Simulation summary

Co2BiCu2In [P3m1] by PET-OMat-S (machine-learned potential) -> lowest optical phonon frequency at Γ (imaginary shown as negative) 83.73 cm^-1
MgZr4InC2 [P-6m2] by PET-OMat-S (machine-learned potential) -> lowest optical phonon frequency at Γ (imaginary shown as negative) 44.30 cm^-1